Relaxed structures from a DFT study of these cases:
- an O vacancy with added 2 H near the interface of SiO2 on Si(001) (model 2)
- an O vacancy near the interface of SiO2 on Si(001) (model 2)

They can include metastable forms and reference structures, such as a clean host or a free molecule. Learned potentials proposed many of the starting structures, and made any amorphous part.

A periodic cell (H8O83Si167, charge +1, net moment 1 μB), relaxed in HSE06:
258
Lattice="12.1738 0 0 0 12.1738 0 0.0833 -0.0539 29.9199" pbc="T T T"
H 12.105 8.129 0.061
Si 9.048 6.922 0.206
Si 7.035 10.722 0.56
Si 4.132 5.234 0.654
O 7.835 7.895 0.685
Si 0.925 0.392 0.848
O 8.605 5.538 0.915
Si 10.061 2.993 1.105
O 3.901 6.778 1.072
Si 11.142 7.728 1.098
H 3.512 1.211 1.151
Si 4.901 1.733 1.23
Si 0.024 4.085 1.221
O 2.037 11.409 1.165
Si 10.908 11.623 1.295
O 2.979 9.078 1.894
Si 7.309 8.816 1.955
Si 6.143 0.031 2.223
Si 8.732 4.576 2.235
Si 1.123 2.324 2.31
Si 4.74 3.74 2.364
Si 3.541 7.631 2.417
Si 9.913 1.136 2.499
Si 12.04 6.049 2.472
Si 10.985 9.625 2.48
Si 2.507 10.539 2.464
Si 6.733 4.254 3.538
Si 5.578 7.989 3.521
Si 7.918 0.646 3.647
Si 9.021 9.169 3.632
Si 4.346 11.476 3.622
Si 2.954 2.994 3.677
Si 1.786 6.661 3.702
Si 10.261 5.445 3.827
Si 0.626 10.201 3.837
Si 11.637 1.802 3.886
Si 6.117 6.107 4.899
Si 3.665 1.148 4.973
Si 7.292 2.461 4.997
Si 2.377 4.822 5.048
Si 4.925 9.699 5.029
Si 8.476 10.976 5.025
Si 9.623 7.334 5.053
Si 0.033 12.089 5.132
Si 10.953 3.642 5.164
Si 1.209 8.409 5.174
Si 4.274 5.464 6.306
Si 1.879 0.55 6.416
Si 5.467 1.812 6.354
Si 9.092 3.018 6.43
Si 7.838 6.686 6.409
Si 11.484 7.873 6.436
Si 3.085 9.08 6.409
Si 6.689 10.344 6.414
Si 10.318 11.524 6.408
Si 0.601 4.258 6.484
Si 6.07 -0.006 7.745
Si 4.857 3.643 7.714
Si 3.66 7.255 7.744
Si 9.715 1.178 7.764
Si 1.229 2.384 7.767
Si 8.476 4.855 7.767
Si 12.121 6.073 7.815
Si 7.258 8.512 7.774
Si 10.916 9.713 7.785
Si 2.459 10.908 7.777
Si 7.893 0.573 9.112
Si 11.562 1.765 9.114
Si 3.043 3.024 9.113
Si 6.658 4.235 9.123
Si 10.296 5.445 9.149
Si 1.811 6.699 9.114
Si 5.439 7.901 9.134
Si 9.085 9.106 9.129
Si 0.596 10.324 9.118
Si 4.265 11.552 9.128
Si 3.636 1.189 10.491
Si 7.251 2.378 10.464
Si 10.919 3.585 10.457
Si 2.415 4.862 10.451
Si 6.065 6.081 10.476
Si 9.702 7.297 10.486
Si 1.202 8.518 10.496
Si 4.838 9.733 10.5
Si 8.493 10.935 10.489
Si 12.16 12.125 10.514
Si 9.083 2.956 11.797
Si 0.576 4.238 11.779
Si 4.239 5.465 11.82
Si 7.877 6.721 11.839
Si 11.526 7.918 11.839
Si 6.66 10.365 11.844
Si 1.828 0.55 11.873
Si 5.444 1.784 11.871
Si 3.011 9.147 11.874
Si 10.321 11.501 11.873
Si 1.218 2.431 13.132
Si 8.463 4.816 13.073
Si 12.107 6.057 13.123
Si 9.647 1.139 13.206
Si 4.852 3.643 13.186
Si 3.654 7.299 13.167
Si 7.324 8.594 13.203
Si 10.945 9.7 13.295
Si 2.392 10.914 13.333
Si 5.982 12.122 13.269
Si 11.545 1.805 14.416
Si 10.236 5.436 14.427
Si 1.776 6.673 14.417
Si 3.031 3.018 14.527
Si 6.7 4.27 14.508
Si 5.499 7.961 14.503
Si 7.798 0.55 14.612
Si 9.11 9.159 14.681
Si 0.563 10.298 14.734
Si 4.209 11.467 14.748
Si 10.921 3.615 15.736
Si 2.503 4.926 15.782
Si 6.352 6.209 15.786
Si 12.091 0.116 15.935
Si 7.282 2.472 15.887
Si 9.386 7.112 15.853
Si 3.59 1.233 15.973
Si 1.144 8.316 15.971
Si 4.855 9.568 16.116
Si 8.468 10.994 16.112
O 7.859 6.649 16.421
Si 0.528 4.429 17.01
Si 4.237 6.051 17.003
Si 9.28 2.654 17.139
Si 11.472 7.256 17.122
Si 10.06 0.339 17.157
Si 5.422 1.988 17.237
Si 1.648 0.941 17.317
Si 3.212 8.218 17.273
Si 6.767 10.001 17.517
O 12.056 5.811 17.623
O 4.858 3.219 18.13
H 1.954 11.944 18.225
O 5.998 0.915 18.307
O 11.374 8.056 18.529
Si 0.714 2.739 18.569
O 9.035 3.416 18.595
Si 4.26 4.564 18.773
O 3.014 8.502 18.891
H 0.654 11.678 19.013
Si 6.112 11.652 19.014
O 10.036 10.194 19.08
Si 10.47 11.713 19.283
O 2.77 4.262 19.411
Si 7.35 8.517 19.367
O 6.322 7.268 19.541
O 8.89 7.942 19.469
Si 10.322 8.679 19.545
O 4.667 11.323 19.684
O 12.202 11.678 19.782
O 5.19 4.966 20.036
Si 8.971 3.278 20.206
O 7.236 11.761 20.187
H 2.675 4.455 20.347
Si 2.992 8.271 20.491
O 9.817 0.087 20.644
O 8.063 2.009 20.599
H 7.151 9.358 20.567
O 10.472 3.022 20.743
Si 5.519 6.414 20.664
Si 12.076 2.89 20.803
O 2.438 12.129 20.787
Si 8.269 0.48 21.038
O 8.328 4.537 20.991
O 4.109 7.181 20.962
O 1.499 7.871 20.959
O 11.086 8.786 20.953
Si 3.774 11.193 21.006
Si 0.899 0.028 21.215
O 3.312 9.674 21.215
O 0.345 1.483 21.515
Si 0.08 7.977 21.732
O 0.367 4.04 21.847
O 11.669 6.49 21.856
O 6.428 6.067 21.96
Si 7.417 4.818 22.32
O 0.586 11.159 22.339
O 4.609 11.638 22.289
H 8.09 0.263 22.472
O 6.625 3.459 22.733
Si 12.08 5.267 22.812
O 0.225 8.74 23.155
O 8.324 5.209 23.601
Si 0.071 10.286 23.599
O 5.021 1.57 23.671
O 1.181 5.723 23.668
Si 4.655 0.012 23.806
O 10.721 10.751 23.831
O 10.894 5.04 23.861
Si 6.135 2.661 24.06
O 3.199 11.956 24.465
Si 9.508 4.73 24.605
O 5.762 11.427 24.678
O 7.335 1.867 24.811
O 9.565 3.128 24.791
O 8.223 10.588 24.792
O 5.594 6.344 24.929
O 6.31 8.877 24.939
O 1.012 10.575 24.875
O 5.457 3.736 25.035
O 3.225 5.226 25.031
Si 9.726 11.071 25.07
Si 1.636 5.378 25.171
O 9.636 0.507 25.267
Si 6.743 10.368 25.379
Si 8.813 1.887 25.481
Si 4.738 5.09 25.488
Si 2.436 11.013 25.53
O 0.975 3.95 25.597
Si 6.064 7.581 25.853
O 3.338 9.724 25.89
O 9.312 5.463 26.046
O 1.222 6.599 26.155
O 10.323 10.156 26.25
O 2.926 2.46 26.528
O 7.424 7.209 26.639
O 0.471 1.541 26.834
Si 1.391 2.897 26.767
O 4.888 7.893 26.915
O 2.183 11.767 26.927
O 6.686 10.499 27.005
O 8.715 2.181 27.058
O 4.764 5.13 27.099
H 3.628 2.608 27.166
Si 8.326 6.007 27.23
Si 3.756 8.973 27.276
O 12.036 8.49 27.502
Si 1.094 7.404 27.562
Si 11.147 9.858 27.598
Si 0.915 0.223 27.701
O 7.336 4.801 27.702
O 2.446 8.248 27.874
O 12.031 11.19 27.853
O 5.48 2.891 28.079
O 1.173 3.683 28.141
Si 5.81 4.485 28.133
O 5.511 0.261 28.278
O 4.434 10.013 28.328
Si 5.843 10.836 28.38
O 9.298 0.128 28.529
O 9.139 6.582 28.511
Si 8.864 1.685 28.574
O 0.934 6.259 28.709
O 10.03 9.773 28.787
Si 5.864 1.643 29.055
O 1.256 0.732 29.198
O 7.453 1.762 29.347
Si 1.325 4.777 29.298
O 9.861 2.631 29.418
O 5.51 5.103 29.587
Si 9.404 11.07 29.614
O 2.89 4.724 29.761

A periodic cell (H8O83Si167), relaxed in HSE06:
258
Lattice="12.1738 0 0 0 12.1738 0 0.0833 -0.0539 29.9199" pbc="T T T"
H 12.085 8.166 0.073
Si 9.044 6.957 0.264
Si 7.027 10.752 0.56
Si 4.088 5.258 0.694
O 7.826 7.936 0.711
Si 0.932 0.412 0.839
O 8.589 5.583 0.979
Si 10.047 3.016 1.119
O 3.875 6.807 1.092
Si 11.143 7.757 1.127
H 3.519 1.228 1.181
Si 0.004 4.106 1.246
O 2.043 11.435 1.173
Si 4.905 1.759 1.254
Si 10.911 11.643 1.283
O 2.983 9.106 1.909
Si 7.304 8.858 1.976
Si 6.152 0.056 2.233
Si 1.126 2.344 2.308
Si 8.73 4.591 2.271
Si 4.735 3.764 2.387
Si 3.538 7.66 2.439
Si 9.921 1.151 2.5
Si 12.043 6.073 2.492
Si 10.991 9.659 2.492
Si 2.513 10.569 2.475
Si 5.584 8.011 3.53
Si 6.733 4.272 3.556
Si 9.029 9.195 3.641
Si 4.357 11.498 3.628
Si 7.932 0.662 3.652
Si 2.953 3.006 3.688
Si 1.792 6.679 3.718
Si 10.271 5.46 3.849
Si 0.637 10.224 3.845
Si 11.648 1.816 3.886
Si 6.13 6.129 4.906
Si 3.679 1.165 4.979
Si 7.307 2.477 5.003
Si 4.939 9.72 5.033
Si 8.493 10.999 5.032
Si 2.391 4.838 5.056
Si 9.636 7.355 5.057
Si 0.05 12.109 5.136
Si 10.975 3.654 5.171
Si 1.223 8.43 5.179
Si 4.292 5.476 6.308
Si 1.898 0.562 6.418
Si 5.487 1.827 6.354
Si 9.114 3.03 6.43
Si 7.856 6.702 6.41
Si 11.502 7.886 6.436
Si 3.105 9.092 6.409
Si 6.707 10.36 6.413
Si 10.34 11.539 6.408
Si 0.621 4.268 6.491
Si 6.098 0.011 7.739
Si 4.885 3.657 7.713
Si 3.684 7.266 7.741
Si 9.744 1.191 7.761
Si 1.257 2.395 7.768
Si 8.504 4.87 7.762
Si 12.145 6.087 7.815
Si 7.282 8.529 7.768
Si 10.943 9.726 7.779
Si 2.487 10.918 7.772
Si 7.927 0.578 9.103
Si 11.592 1.772 9.11
Si 3.075 3.032 9.109
Si 6.693 4.244 9.117
Si 10.323 5.455 9.147
Si 1.838 6.709 9.111
Si 5.469 7.91 9.123
Si 9.116 9.112 9.116
Si 0.628 10.327 9.106
Si 4.297 11.566 9.115
Si 10.952 3.593 10.449
Si 2.449 4.87 10.442
Si 3.676 1.198 10.481
Si 7.295 2.383 10.45
Si 6.108 6.095 10.462
Si 9.733 7.309 10.478
Si 1.234 8.528 10.492
Si 4.876 9.748 10.476
Si 8.538 10.938 10.474
Si 0.031 12.127 10.496
Si 5.495 1.782 11.849
Si 9.126 2.949 11.79
Si 0.61 4.243 11.767
Si 4.282 5.478 11.794
Si 7.919 6.72 11.837
Si 11.555 7.928 11.833
Si 3.052 9.176 11.847
Si 6.709 10.353 11.814
Si 10.375 11.491 11.849
Si 1.868 0.556 11.857
Si 1.258 2.434 13.111
Si 4.914 3.653 13.144
Si 8.51 4.809 13.066
Si 12.133 6.061 13.105
Si 3.699 7.327 13.119
Si 9.722 1.124 13.179
Si 7.364 8.593 13.196
Si 6.05 12.107 13.228
Si 10.994 9.709 13.296
Si 2.439 10.931 13.324
Si 1.813 6.726 14.35
Si 11.607 1.784 14.413
Si 10.283 5.409 14.431
Si 3.094 3.033 14.46
Si 6.75 4.249 14.497
Si 5.531 7.948 14.483
Si 7.887 0.492 14.557
Si 9.152 9.151 14.674
Si 0.611 10.328 14.738
Si 4.289 11.476 14.705
Si 10.979 3.583 15.743
Si 2.55 4.97 15.659
Si 7.404 2.41 15.801
Si 6.37 6.189 15.776
Si 9.416 7.093 15.83
Si 3.698 1.264 15.888
Si 1.171 8.328 15.944
Si 12.162 0.133 15.969
Si 4.874 9.556 16.086
Si 8.514 10.972 16.121
O 7.883 6.64 16.392
Si 0.621 4.452 16.918
Si 4.239 6.027 16.981
Si 9.342 2.594 17.13
Si 11.499 7.257 17.091
Si 10.121 0.273 17.21
Si 1.832 0.898 17.249
Si 5.571 1.968 17.151
Si 3.223 8.207 17.257
Si 6.77 9.959 17.497
O 12.129 5.822 17.559
O 5.324 3.336 17.989
O 5.982 0.849 18.245
H 2.197 11.965 18.168
Si 1.512 2.948 18.429
O 11.339 8.057 18.485
O 9.046 3.379 18.563
Si 4.289 4.394 18.643
O 3.006 8.49 18.866
O 2.917 3.604 18.986
Si 6.068 11.6 18.987
O 9.975 10.171 19.145
Si 7.293 8.406 19.314
O 8.847 7.876 19.397
Si 10.553 11.663 19.365
O 6.276 7.131 19.457
Si 10.27 8.641 19.517
H 0.649 2.714 19.593
O 4.62 11.291 19.645
O 12.124 11.697 19.802
O 4.926 4.919 20.033
Si 8.954 3.224 20.174
O 7.161 11.709 20.182
O 7.983 1.986 20.529
Si 2.954 8.285 20.473
H 7.058 9.223 20.525
O 9.732 0.08 20.639
Si 5.413 6.346 20.601
O 2.406 -0.019 20.749
O 10.461 2.937 20.679
O 1.46 7.86 20.922
O 11 8.632 20.944
Si 8.193 0.459 20.997
O 8.326 4.492 20.976
O 4.093 7.227 20.953
Si 3.708 11.212 20.968
Si 0.828 -0.011 21.093
O 3.256 9.688 21.198
O 0.38 1.467 21.534
Si 12.221 7.903 21.712
Si 11.369 2.483 21.945
O 6.355 5.987 21.877
O 11.72 6.378 21.866
O 4.573 11.657 22.248
Si 7.383 4.789 22.275
O 0.62 11.127 22.293
H 7.984 0.29 22.436
O 12.069 3.819 22.507
O 6.614 3.427 22.715
H 10.53 1.839 22.951
Si 11.949 5.32 23.049
O 0.163 8.712 23.12
Si 12.234 10.278 23.526
O 8.26 5.229 23.57
O 5.021 1.56 23.701
O 1.144 5.771 23.75
Si 4.628 0.003 23.769
O 10.714 10.779 23.796
Si 6.133 2.657 24.057
O 10.781 5.459 24.143
O 3.176 11.955 24.442
O 5.728 11.399 24.643
Si 9.396 4.867 24.672
O 7.36 1.904 24.811
O 9.559 3.259 24.825
O 0.98 10.552 24.835
O 8.22 10.668 24.803
O 5.47 3.748 25.033
O 3.247 5.253 25.025
O 5.64 6.356 24.978
O 6.349 8.884 24.993
Si 9.739 11.136 25.036
O 9.672 0.583 25.23
Si 1.664 5.413 25.218
Si 6.744 10.402 25.377
Si 8.843 1.96 25.466
Si 4.756 5.102 25.492
Si 2.388 11.02 25.487
O 0.998 3.989 25.648
Si 6.026 7.613 25.916
O 3.288 9.74 25.891
O 9.116 5.538 26.111
O 1.282 6.631 26.219
O 10.326 10.231 26.235
O 2.907 2.452 26.614
Si 1.379 2.923 26.812
O 7.304 7.276 26.841
O 0.443 1.577 26.858
O 4.785 7.904 26.902
O 2.136 11.784 26.883
O 6.674 10.556 27.005
O 8.743 2.222 27.052
O 4.743 5.136 27.108
H 3.624 2.656 27.22
Si 8.226 6.058 27.348
Si 3.699 9.018 27.286
O 12 8.515 27.502
Si 1.075 7.448 27.601
Si 11.126 9.896 27.585
Si 0.901 0.245 27.695
O 7.292 4.814 27.819
O 2.395 8.331 27.942
O 12.015 11.217 27.883
O 5.414 2.91 28.112
O 1.134 3.712 28.182
Si 5.754 4.5 28.174
O 5.481 0.287 28.3
O 4.42 10.044 28.322
Si 5.826 10.866 28.377
O 9.286 0.168 28.538
Si 8.856 1.727 28.568
O 9.126 6.605 28.578
O 0.903 6.3 28.748
O 9.998 9.805 28.767
Si 5.843 1.665 29.071
O 1.276 0.743 29.192
O 7.434 1.806 29.322
Si 1.285 4.813 29.328
O 9.843 2.666 29.433
O 5.451 5.127 29.619
Si 9.392 11.1 29.608
O 2.845 4.751 29.805
